First-principles data

We ran PBEsol, quasi-harmonic to first order on Ti3V2Si3 (P63/mcm) and found that its PBEsol coefficient of linear thermal expansion (CLTE) at 300 K, averaged over the three axes is 7.2 ppm/°C, its average linear thermal expansion coefficient from 300 to 1000 K calculated with PBEsol is 8.1 ppm/°C, its GGA-PBEsol mean Grüneisen coefficient at 300 K is 1.41, its αV BT (300 K, PBEsol) is 3.63 MPa/K, its coefficient of linear thermal expansion parallel to the a axis at 300 K calculated with PBEsol is 5.6 ppm/°C and its PBEsol linear thermal expansion coefficient along the b axis at 300 K is 5.6 ppm/°C.